First-principles data

* Al3 Ge2 Mg3 Pt1 in P-62m: r²SCAN unscreened plasma energy of free electrons 4.34 eV, least unscreened plasma energy over polarisations 3.76 eV, lowest plasmon 16.25 eV, sunlight absorbed by an opaque piece 46 %, daylight through a 10 nm film 14 %, width of hyperbolic range 0.00 eV
* Rh4 Sc5 Zn1 in P4/mmm: r²SCAN unscreened plasma energy of free electrons 4.08 eV, least unscreened plasma energy over polarisations 3.78 eV, lowest plasmon 11.98 eV, plasmonic quality −ε1/ε2 at 633 nm 0.50, sunlight absorbed by an opaque piece 41 %, daylight through a 10 nm film 44 %
* Al2 Ba1 Sr1 in Amm2: r²SCAN unscreened plasma energy of free electrons 2.54 eV, least unscreened plasma energy over polarisations 1.69 eV, lowest plasmon 9.51 eV, sunlight absorbed by an opaque piece 53 %, daylight through a 10 nm film 40 %, width of hyperbolic range 0.00 eV
* NiRhO4 in Cmmm: r²SCAN+U unscreened plasma energy of free electrons 3.02 eV, least unscreened plasma energy over polarisations 2.07 eV, lowest plasmon 9.85 eV, plasmonic quality −ε1/ε2 at 633 nm 0.42, sunlight absorbed by an opaque piece 53 %, daylight through a 10 nm film 52 %
* Ag1 Ba2 Pd1 Sb2 in P-6m2: r²SCAN+rVV10 unscreened plasma energy of free electrons 3.10 eV, least unscreened plasma energy over polarisations 0.22 eV, lowest plasmon 11.13 eV, sunlight absorbed by an opaque piece 60 %, daylight through a 10 nm film 42 %, width of hyperbolic range 0.26 eV
* Pd7 Ru1 in Fm-3m: r²SCAN unscreened plasma energy of free electrons 3.60 eV, lowest plasmon 7.97 eV, plasmonic quality −ε1/ε2 at 633 nm 0.91, sunlight absorbed by an opaque piece 24 %, daylight through a 10 nm film 19 %, mean interband ε2 from 800 to 2500 nm 86
* Cu2 Pd8 Sb1 in C2/m: r²SCAN unscreened plasma energy of free electrons 3.96 eV, least unscreened plasma energy over polarisations 3.47 eV, plasmonic quality −ε1/ε2 at 633 nm 0.44, sunlight absorbed by an opaque piece 34 %, daylight through a 10 nm film 24 %, width of hyperbolic range 0.00 eV
* Cr1 Pd1 V2 in P4/mmm: r²SCAN unscreened plasma energy of free electrons 3.97 eV, least unscreened plasma energy over polarisations 3.31 eV, lowest plasmon 10.55 eV, sunlight absorbed by an opaque piece 39 %, daylight through a 10 nm film 17 %, width of hyperbolic range 0.00 eV
* S6 Sc4 Y1 in Cmcm: r²SCAN unscreened plasma energy of free electrons 3.24 eV, least unscreened plasma energy over polarisations 1.02 eV, lowest plasmon 1.99 eV, width of clear window above plasmon 0.00 eV, plasmonic quality −ε1/ε2 at 633 nm 0.39, sunlight absorbed by an opaque piece 56 %
* B4 Mg1 Ta1 in Immm: r²SCAN unscreened plasma energy of free electrons 5.53 eV, least unscreened plasma energy over polarisations 4.12 eV, lowest plasmon 22.48 eV, sunlight absorbed by an opaque piece 47 %, daylight through a 10 nm film 29 %, width of hyperbolic range 0.00 eV
* YZrCu2Ga2 in P-6m2: r²SCAN unscreened plasma energy of free electrons 3.31 eV, least unscreened plasma energy over polarisations 2.72 eV, lowest plasmon 13.80 eV, sunlight absorbed by an opaque piece 47 %, daylight through a 10 nm film 33 %, width of hyperbolic range 0.00 eV
* Cs3 F9 Rb1 Tl2 in P-3m1: r²SCAN unscreened plasma energy of free electrons 1.63 eV, least unscreened plasma energy over polarisations 0.12 eV, lowest plasmon 1.15 eV, interband onset 4.73 eV, width of clear window above plasmon 3.57 eV, sunlight absorbed by an opaque piece 85 %
* Cu1 Ga1 Pd1 Pt1 in F-43m: r²SCAN unscreened plasma energy of free electrons 6.96 eV, lowest plasmon 16.20 eV, plasmonic quality −ε1/ε2 at 633 nm 0.52, sunlight absorbed by an opaque piece 33 %, daylight through a 10 nm film 36 %, mean interband ε2 from 800 to 2500 nm 20
* Al1 Mn2 Ti3 in P4/mmm: r²SCAN unscreened plasma energy of free electrons 3.16 eV, least unscreened plasma energy over polarisations 1.91 eV, lowest plasmon 16.38 eV, sunlight absorbed by an opaque piece 43 %, daylight through a 10 nm film 10 %, width of hyperbolic range 0.04 eV
* Cr1 O4 Rh1 in I4$_{1}$md: r²SCAN+U unscreened plasma energy of free electrons 2.03 eV, least unscreened plasma energy over polarisations 1.94 eV, lowest plasmon 10.39 eV, sunlight absorbed by an opaque piece 68 %, daylight through a 10 nm film 70 %, width of hyperbolic range 0.00 eV
* SrRh2SnAs in P4/nmm: r²SCAN unscreened plasma energy of free electrons 3.89 eV, least unscreened plasma energy over polarisations 3.27 eV, lowest plasmon 13.48 eV, plasmonic quality −ε1/ε2 at 633 nm 0.23, sunlight absorbed by an opaque piece 41 %, daylight through a 10 nm film 36 %
* Co1 Mo2 Rh1 in Pmmm: r²SCAN unscreened plasma energy of free electrons 5.48 eV, least unscreened plasma energy over polarisations 4.45 eV, lowest plasmon 10.05 eV, plasmonic quality −ε1/ε2 at 633 nm 0.14, sunlight absorbed by an opaque piece 31 %, daylight through a 10 nm film 10 %
* La2 Pt1 Sn2 in C2/m: r²SCAN unscreened plasma energy of free electrons 2.18 eV, least unscreened plasma energy over polarisations 1.74 eV, lowest plasmon 12.58 eV, sunlight absorbed by an opaque piece 51 %, daylight through a 10 nm film 26 %, width of hyperbolic range 0.00 eV
* Hf2Pt2In in P4/mbm: r²SCAN unscreened plasma energy of free electrons 4.41 eV, least unscreened plasma energy over polarisations 2.80 eV, lowest plasmon 14.50 eV, sunlight absorbed by an opaque piece 41 %, daylight through a 10 nm film 26 %, width of hyperbolic range 0.00 eV
* Al4 Sr1 Zn3 in P4/mmm: r²SCAN unscreened plasma energy of free electrons 5.62 eV, least unscreened plasma energy over polarisations 3.43 eV, lowest plasmon 12.78 eV, sunlight absorbed by an opaque piece 36 %, daylight through a 10 nm film 16 %, width of hyperbolic range 0.00 eV
* As1 Ba1 Sc1 in P4/nmm: r²SCAN+rVV10 unscreened plasma energy of free electrons 2.17 eV, least unscreened plasma energy over polarisations 1.86 eV, sunlight absorbed by an opaque piece 69 %, daylight through a 10 nm film 56 %, width of hyperbolic range 0.00 eV, mean interband ε2 from 800 to 2500 nm 10
* Ag1 Pd2 Zn3 in P4/mmm: r²SCAN unscreened plasma energy of free electrons 7.44 eV, least unscreened plasma energy over polarisations 6.99 eV, plasmonic quality −ε1/ε2 at 633 nm 2.2, sunlight absorbed by an opaque piece 23 %, daylight through a 10 nm film 50 %, width of hyperbolic range 0.00 eV
* Ir1 Mo3 Nb4 in Pmmm: r²SCAN unscreened plasma energy of free electrons 5.32 eV, least unscreened plasma energy over polarisations 5.03 eV, lowest plasmon 11.50 eV, plasmonic quality −ε1/ε2 at 633 nm 0.31, sunlight absorbed by an opaque piece 34 %, daylight through a 10 nm film 15 %
* Ca1 P1 Pt5 in P4/mmm: r²SCAN unscreened plasma energy of free electrons 4.42 eV, least unscreened plasma energy over polarisations 4.19 eV, sunlight absorbed by an opaque piece 43 %, daylight through a 10 nm film 17 %, width of hyperbolic range 0.00 eV, mean interband ε2 from 800 to 2500 nm 26